Simulation summary

formula, case, theory, remark, "Et − Ev (+1/0), 4H-SiC [eV]", "Et − Ev (0/-1), 4H-SiC [eV]"
interstitial C near the interface of SiO2 on 4H-SiC(1-100), "1.2 Å into the amorphous SiO2 from interface 2, bonded to 1 C + 3 Si at charge +2, bonded to 4 Si at charge -2", TASK, one site in one model; includes a wider rearrangement of the stack; the defect moves or rebonds away from this site; not converged with the cell's size; the same calculation in HSE06 missed its lab check, 0.91, 1.33